Simulation summary

* chalcopyrite MgSb2Sn: hybrid DFT (HSE06) calculated direct band gap 1.03 eV